Q: What does r²SCAN+rVV10 give for In-alloyed layered hexagonal AlN (buckling fixed at zero) with an overall In cation fraction of 16.7% and doped and undoped layers alternating along the c axis (fully relaxed Al₄₀In₈N₄₈ supercell)?
A: The mean net Bader charge of Al is 2.52 e, the mean net Bader charge of In is 1.68 e and the mean net Bader charge of N is -2.38 e.

Task: estimate the r²SCAN+rVV10 result for tetragonal (P42/nmc) HfO2 with Al on 12.5% of the cation sites and compensating vacancies on 3.12% of the O sites (clamped to the polar phase's (111) plane at -2% biaxial strain, in its own lowest orientation, one quasi-random Hf28Al4O62 cell) (remark: the tetragonal cell is distorted, and is tetragonal only on average).
Answer: mean net Bader charge of Al 2.58 e, mean net Bader charge of Hf 2.73 e and mean net Bader charge of O -1.40 e

Q: What does r²SCAN+rVV10 give for B-alloyed layered hexagonal AlN (buckling fixed at zero) with an overall B cation fraction of 16.7% and doped and undoped layers alternating along the c axis (fully relaxed Al₄₀B₈N₄₈ supercell)?
A: The mean net Bader charge of Al is 2.52 e, the mean net Bader charge of B is 2.24 e and the mean net Bader charge of N is -2.47 e.

Task: estimate the r²SCAN+rVV10 result for Lu-substituted wurtzite Al₀.₈₃Sc₀.₁₇N (12.5% cation-site substitution) (zero external stress, random alloy modelled by one Al₃₄Sc₈Lu₆N₄₈ SQS).
Answer: mean net Bader charge of Al 2.49 e, mean net Bader charge of Lu 1.92 e, mean net Bader charge of Sc 1.89 e and mean net Bader charge of N -2.32 e